{"formula": "Zr(NEtMe)4 adsorbed on Si(100)-(2×1), with one OH and one H on each dimer, and every OH on the same side of the row", "case": "coverage 0.42 per nm², reacted: ZrC12H33N4 (with H from the surface, on O)", "xc": "HSE06-D3//r²SCAN+rVV10", "remark": "not checked against measurements; other products may be lower", "ΔE_ads, reactive, from the gas phase (exothermic < 0) [eV]": -2.52}
{"formula": "first transition state in the aqueous cleavage of the Ge-H bond of Ge(GeH3)(OH)2-H (a cluster model of germanium) by HF2⁻", "case": "3 further explicit waters, etchant at 1 mol/L, associative path; at this point: Ge-F forms", "xc": "ωB97M-V/SMD//B3LYP-D4", "Ge(central)–H(leaving) Wiberg index": 0.90, "q_IAO(central Ge) [e]": 1.04, "IAO partial charge of the leaving hydrogen atom [e]": -0.11, "bond order (Wiberg) of the nascent Ge–F bond": 0.10}
{"formula": "gaseous Mo(acac)", "case": "name: (acetylacetonato)molybdenum", "xc": "ωB97M-V//ωB97X-D3(BJ)", "remark": "a ground state's spin is unsure", "multiplicity of the electronic ground state": 6}
{"formula": "pristine W(110)", "case": "reaction Ru(EtCp)2 → C14H17Ru* + H* (by C-H scission; Ru(EtCp)2 = bis(ethylcyclopentadienyl)ruthenium) at a full inhibitor layer of butanal (bound by butanal → C4H7O* + ½ H2; 4.0 per nm²), less one molecule per cell,, cell footprint 1.48 nm²", "xc": "rev-vdW-DF2//r²SCAN+rVV10", "remark": "not checked against measurements", "saddle-point energy relative to the isolated reactants [eV]": -0.02, "activation barrier relative to the adsorbed state [eV]": 0.79, "ETS(inhibited) − ETS(uninhibited), each at its best site [eV]": 3.43, "adsorbed-product state energy with respect to the isolated reactants [eV]": -0.78}
{"formula": "bare Si0.5Ge0.5(100), with buckled dimers (p(2×2))", "case": "surface Si atom (bonded to 2 Si and Ge, and to N of the adsorbate; 0.6 Å below the adsorbate-free surface's top heavy atom) beside reacted SiMe2(NMe2)2 (split into C4H12NSi (on Ge and Si) and C2H6N (on Si)), coverage 0.82 per nm²", "xc": "PBEsol ΔSCF on r²SCAN+rVV10 geometries", "remark": "its lab check passed, but had no case like this; one random arrangement of the alloy; other products may be lower", "silicon 2p3/2 ionisation energy referred to the adsorbate-free surface's vacuum level after calibration against a single measured line [eV]": 104.78, "Si 2p3/2 core-level shift with respect to the substrate line [eV]": 0.49}
{"formula": "free-standing (110) slab of tetragonal (P42/nmc) HfO2 with 6 cation layers", "case": "orientation given for a 3.6 × 3.6 × 5.2 Å bulk cell, uncapped, in-plane lattice optimized within the film's symmetry, areas referred to the as-cut film", "xc": "r²SCAN+rVV10", "remark": "not checked against measurements; keeps its phase only while its symmetry is held; the k-mesh can miss a band edge", "E_vac − E_VBM averaged over both surfaces [eV]": 7.73, "electron affinity averaged over both surfaces [eV]": 3.65, "theoretical electronic band gap (counting any surface states) [eV]": 4.1}
{"formula": "Be–Si pair (neutral atoms, isolated)", "case": "minimum-energy electronic state among those found", "xc": "scalar-relativistic r²SCAN", "highest occupied molecular orbital (HOMO) energy at r = 1.2 Å [eV]": -5.45, "highest occupied molecular orbital (HOMO) energy at r = 1.3 Å [eV]": -5.07, "highest occupied molecular orbital (HOMO) energy at r = 1.4 Å [eV]": -4.76, "highest occupied molecular orbital (HOMO) energy at r = 1.5 Å [eV]": -5.26, "highest occupied molecular orbital (HOMO) energy at r = 1.6 Å [eV]": -5.40, "highest occupied molecular orbital (HOMO) energy at r = 1.8 Å [eV]": -5.53}
{"formula": "a-Si3N4 with 4.3 NH2/nm² and 4.3 NH/nm²", "case": "reaction Mo(CO)6 → MoC6O6(NH2)* (in which the surface's Si-N bond parts, with what it took from the surface in brackets) at a full inhibitor layer of methanesulfonic acid (bound by MeSO3H + NH2* → CH3SO3* + NH3; 3.4 per nm²), less one molecule per cell,, 1.16 nm² supercell, gas pressure 10 Pa", "xc": "transition-state theory on optB88-vdW//r²SCAN+rVV10", "remark": "not checked against measurements; its edge-sharing tetrahedra may be unusually reactive; one patch of a glass that a learned potential made; the slab has a lower form; with estimated vibrations", "log k (base 10, k in s⁻¹) for the surface reaction from the adsorbed state at 250 °C": -8.6}
{"formula": "the reaction HCHO* → HCO* + H* on Rh(111)", "xc": "rev-vdW-DF2", "remark": "this method missed its lab check", "activation barrier relative to the adsorbed reactant [eV]": 0.13, "transition-state energy referenced to the vapor-phase reactant [eV]": -1.00}
{"formula": "silylation channel of the gas-phase TiI4 + SiHCl3 reaction leading to Ti(SiCl3)I3 + HI", "xc": "PBE0-D3(BJ)//ωB97X-D3(BJ)", "remark": "not checked against measurements", "activation enthalpy at 298 K relative to the separated reactants on the singlet surface [kJ/mol]": 171.0}
{"formula": "amorphous indium gallium zinc oxide with an atomic ratio of In:Ga:Zn = 10:1:1", "case": "In atom (bonded to 5 O; 2.98 Å from the defect) at interstitial H (charge -1; as a hydroxyl; nearest metals In at 2.6 Å, In at 2.6 Å, In at 2.8 Å, In at 2.9 Å and In at 3.0 Å)", "xc": "r2SCAN", "remark": "not checked against measurements; a learned potential made the glass; it may ionize in a larger cell; metals trap two of the electrons, and in HSE06 such forms are almost never as stable as charge +1; includes a lasting rearrangement of the glass; without the cell's charged background, about 0.2 eV higher per unit of positive charge; with the core hole its sign may differ", "In 1s binding energy shift without final-state effects, relative to the In average in the defect-free film [eV]": 0.17, "defect-induced initial-state shift in the In 1s binding energy of the same atom [eV]": 0.14}
{"formula": "freestanding Hf0.5Zr0.5O2 membrane with (010) faces and 4 cation layers, derived from the antipolar orthorhombic Pbca polymorph", "case": "10.0 x 5.2 x 5.1 Å reference cell for hkl, interleaved Hf and Zr planes, uncovered surfaces", "xc": "r²SCAN+rVV10", "remark": "not checked against measurements", "mean metal–ligand bond distance ⟨d⟩ in metal layer 1 numbered from the surface and averaged over the two faces [angstrom]": 2.056, "mean metal–ligand bond distance ⟨d⟩ in metal layer 2 numbered from the surface and averaged over the two faces [angstrom]": 2.129}
{"formula": "gas-phase ion-pair formation e⁻ + SiMe2(NEtMe) → SiMe2⁻ + NEtMe⁺ (rearranged) + e⁻", "xc": "r²SCAN-D4//ωB97X-D3(BJ)", "remark": "not checked against measurements", "reaction threshold energy from thermochemistry at 0 K [eV]": 7.65}
{"formula": "bixbyite indium sesquioxide", "sg": "Ia-3", "case": "N on the O site, charge -1, atom: O with 4 In at 2.14 to 2.30 Å, 2.9 Å from the defect", "xc": "PBEsol ΔSCF on r²SCAN geometries", "remark": "such values missed their lab check", "binding-energy shift of the O 1s photoemission peak from its position in the defect-free material [eV]": -0.61}
{"formula": "amorphous InGaZnO4", "case": "Zn atom (bonded to 4 O; 3.73 Å from the defect) at an O vacancy holding one H (charge -1; as H on metal; the missing O was bonded to 2 Ga and 2 Zn; nearest metals Zn at 2.0 Å, Ga at 2.0 Å, Zn at 2.0 Å, Ga at 2.4 Å and Zn at 3.3 Å)", "xc": "r2SCAN", "remark": "not checked against measurements; a learned potential made the glass; metals trap two of the electrons, and in HSE06 such forms are almost never as stable as charge +1; without the cell's charged background, about 0.2 eV higher per unit of positive charge; with the core hole its sign may differ", "Zn 1s binding energy shift without final-state effects, relative to the Zn average in the defect-free film [eV]": 0.35, "defect-induced initial-state shift in the Zn 1s binding energy of the same atom [eV]": -0.03}
{"formula": "amorphous SiO2 with 4.1 OH per nm²", "case": "reaction O-H* + Ru(C6H6)(chd) → O-Ru(C6H6)(chd·H)* (Ru(C6H6)(chd) = (benzene)(1,3-cyclohexadiene)ruthenium) at a full inhibitor layer of acetic acid (bound by AcOH + OH* → C2H3O2* + H2O; 3.4 per nm²), 1.45 nm² cell, gas at 10 Pa", "xc": "transition-state theory on optB88-vdW//r²SCAN+rVV10", "remark": "not checked against measurements; a spectator ligand has slipped on or left its metal; one patch of a glass that a learned potential made; the slab has a lower form; with estimated vibrations", "Arrhenius activation energy of the surface reaction starting from the adsorbed state at 250 °C [eV]": 2.38, "log k (base 10, k in s⁻¹) for the surface reaction from the adsorbed state at 250 °C": -10.4, "lg(k_rev/s⁻¹), T = 250 °C": 2.7, "log10(forward TOF / s⁻¹) at 250 °C, without the back reaction": -16.0}
{"formula": "hexagonal ruthenium metal", "sg": "P63/mmc", "case": "O–vacancy complex, O at a site neighboring 3 Ru", "xc": "r2SCAN", "remark": "rough, from a coarse k-mesh", "relaxation volume ΔV_rel [Å^3]": 0.1}
{"formula": "alpha-Al2O3", "sg": "R-3c", "case": "Rh on Al's site, net spin 1 μB at charge -3 and 0 μB at charge -4", "xc": "DD-r²SCAN", "remark": "one charge is never the lowest (negative U); an unsure charge correction; such values missed their lab check", "free-to-bound emission linewidth at 0 K (hole capture in charge state -4) [eV]": 0.62}
{"formula": "amorphous InGaO_x (In/Ga = 1/1)", "case": "O atom (bonded to 3 In and 1 Ga at 1.91 to 2.25 Å), quenched, defect-free, sample ID 1", "xc": "LAK on r²SCAN geometries", "remark": "such values missed their lab check; a learned potential made the glass", "¹⁷O QCC (C_Q) [MHz]": 2.89}
{"formula": "gaseous GaH(OEt)⁻", "case": "singlet, anion of: ethoxohydridogallium", "xc": "ωB97X-D3(BJ)", "Ga–H distance (center to ligand) [angstrom]": 1.744, "Ga-O internuclear distance [angstrom]": 1.911, "θ_H-Ga-O [degrees]": 94}
{"formula": "reaction [Ga(H2O)6]³⁺ + C3H5NO2S²⁻ ⇌ [Ga(C3H5NO2S)(H2O)3]⁺ + 3 H2O in aqueous solution", "case": "ligand, in any protonation state: L-cysteinate", "xc": "LC-ωPBE-D3(BJ)/SMD//B3LYP-D4 with no outer waters", "remark": "the same calculation in ωB97M-V/SMD missed its lab check; the method's mean absolute error on like measurements is 8.8 log units", "log stability constant (log₁₀ K) at 25 °C": 44.8}
{"formula": "Hf(NEtMe)4 adsorbed on Ge(100)-(2×1), with one H on each dimer atom", "case": "molecular adsorbate, areal density 0.39 nm⁻²", "xc": "r²SCAN+rVV10", "energy cost of deforming the surface to its adsorbed geometry [eV]": 0.01, "adsorbate distortion energy [eV]": 0.05, "interaction energy (E_int) of the distorted fragments, adsorbate and surface [eV]": -0.82, "nonlocal correlation contribution to the adsorption energy (dispersion) [eV]": -0.63}
{"formula": "4H-silicon carbide", "case": "diffusion of the B_{C}-v_{C} complex, path: the lowest for long-range travel within one plane, charge +1", "xc": "r2SCAN", "remark": "a rival form or path lies close; not checked against measurements", "migration barrier at a hydrostatic volumetric strain of -1.5% [eV]": 5.420, "migration barrier at a hydrostatic volumetric strain of +1.5% [eV]": 5.311, "migration energy at -2% biaxial strain in the (001) plane [eV]": 5.522, "migration energy at +2% biaxial strain in the (001) plane [eV]": 5.199, "activation energy for migration in the most favorable orientation, uniaxially stressed along [100] to -1% strain [eV]": 5.242, "activation energy for migration in the most favorable orientation, uniaxially stressed along [100] to +1% strain [eV]": 5.197}
{"formula": "the reactant complex of the gas-phase ligand exchange WF6 + AlH(CH3)2 → WHF5 + Al(CH3)2F", "case": "singlet", "xc": "ωB97X-D3(BJ)", "W–F distance (bond broken in the reaction) [angstrom]": 1.88, "Mayer bond order of the W–F bond broken in the reaction": 0.87, "Al–H distance (bond broken in the reaction) [angstrom]": 1.60, "Mayer bond order of the Al–H bond broken in the reaction": 0.94, "W–H separation for the bond created by the reaction [angstrom]": 3.97, "tungsten-hydrogen bond order from Mayer analysis for the bond that the reaction forms": 0.00}
{"formula": "MoSi2(10-11) surface reaction CH2OH* → CHOH* + H* (hexagonal crystal structure, Si-terminated slab)", "xc": "RPBE//rev-vdW-DF2", "remark": "not checked against measurements; the surface itself rearranges", "ΔrE for separately adsorbed species [eV]": -0.05}
{"formula": "SiBr3N(CH3)2* → N(CH3)2* + SiBr3* on the Si-terminated C49-TiSi2(021) surface (a < c < b)", "xc": "r²SCAN+rVV10//rev-vdW-DF2", "remark": "not checked against measurements", "ΔrE for separately adsorbed species [eV]": -0.95}
{"formula": "aqueous-phase [ReOF5(H2O)]", "case": "singlet complex with a pentagonal-bipyramidal structure", "xc": "B3LYP-D4/C-PCM with no outer waters", "harmonic wavenumber of the highest-frequency mode [1/cm]": 3734}
{"formula": "gas-phase dissociative ionization e⁻ + Hf(NMe2)2(OH)2 → Hf(NMe2)(OH)2 + NMe2⁺ + 2 e⁻", "xc": "r²SCAN-D4//ωB97X-D3(BJ)", "remark": "not checked against measurements; a ground state's spin is unsure; the ion is taken intact, though it has a lower isomer", "reaction threshold energy from thermochemistry at 0 K [eV]": 12.30}
{"formula": "reaction AlH(hfac)* → AlH* + hfac* on Al-terminated θ-CuAl2(001)", "case": "hfac: hexafluoroacetylacetonate", "xc": "r²SCAN+rVV10//rev-vdW-DF2", "remark": "the same calculation in rev-vdW-DF2 missed its lab check; the barrier may be too low, as DFT didn't follow the whole path; DFT didn't follow the whole path", "activation barrier relative to the adsorbed reactant [eV]": 1.44}
{"formula": "cubic ruthenium monosilicide", "sg": "Pm-3m", "case": "missing Si atom", "xc": "r²SCAN + dilute-defect thermodynamics with r²SCAN vibrations", "remark": "this method missed its lab check on diffusion in compounds", "log10 ceq (per lattice site) at 400 °C, stoichiometric composition": -2.8, "log10 of the equilibrium defect concentration per lattice site at 400 °C with 0.2 at.% excess Ru": -2.3, "log10 of the equilibrium defect concentration per lattice site at 400 °C with 0.2 at.% excess Si": -3.2}
{"formula": "gaseous LaI2(OH)", "case": "name: hydroxodiiodolanthanum", "xc": "ωB97M-V without VV10//ωB97X-D3(BJ)", "μ [D]": 3.76}
{"formula": "reaction 3/4 NiSi(s) + SiH3Cl(g) → 3/4 NiSi2(s) + 1/4 SiCl4(g) + 3/2 H2(g)", "xc": "optB88-vdW//rev-vdW-DF2", "remark": "not checked against measurements", "reaction energy (electronic) [eV]": -0.09, "reaction Gibbs energy at 200 °C with all gaseous species at partial pressures of 1 bar [eV]": -0.43, "reaction Gibbs energy at 300 °C with all gaseous species at partial pressures of 1 bar [eV]": -0.49, "reaction Gibbs energy at 400 °C with all gaseous species at partial pressures of 1 bar [eV]": -0.55}